Simulation summary

[LDA] nickel sulphate (space group Cmcm) (remark: not the ground state): maximum local spin moment = 1.607 μ_B [expt.: ordered moment 2.1 μB (CrVO4 type, for Ni, neutron diffraction)]
[PBEsol] LiSc2NbN4 (space group Fmm2): electron effective mass m* = 0.53 m0
[PET-OMat-S+D3(BJ) (machine-learned potential)] Zr₂BrCl₃I₄ (space group P1): compression modulus = 10 GPa
[r2SCAN] NiAu4 (space group I4/m), (110) surface, 8.9 Å film: mean nearest-neighbour distance = 2.675 Å, film thickness t from the outermost nuclear positions = 7.701 Å, shortest interatomic contact = 2.626 Å
[PBEsol] InGa₂V₃C₃Ge₃, free-standing 2D crystal: enthalpy of formation = 0.27 eV atom⁻¹
[PBEsol] Ag₂CuSnS₄ (space group I4̄): compression modulus = 72 GPa
[r2SCAN] CaMg₅Se₆(010) slab (space group C2/m), 11.7 Å film: ionisation energy = 5.32 eV
[SCAN0] PbGeSn4S4TeSe (space group Cm): computed band gap Eg = 1.96 eV
[PBEsol] TaNb₂W₂Mo, (100)-oriented slab, about 10 Å thick (on the ordered crystal's own axes): cell parameter a = 4.554 Å, b = 13.52 Å, mean nearest-neighbour distance = 2.659 Å, out-of-plane distance between the outermost atoms = 7.982 Å
[r2SCAN] Rh₄Co(112̄0) slab (space group R3̄m), 6.6 Å film: WF = 4.39 eV
[LDA] CrNiN₂ (space group I4̄2d) (remark: doubtful: it includes the strain energy of another functional's geometry): enthalpy of formation = -0.67 eV atom⁻¹
[PBEsol] In₆Ga₂PtO₈ (space group Fm3̄m), Tl_In, 1 in 12: computed widest gap in the density of states around EF = 0.489 eV, computed E_gap (HOMO-LUMO) = 0.489 eV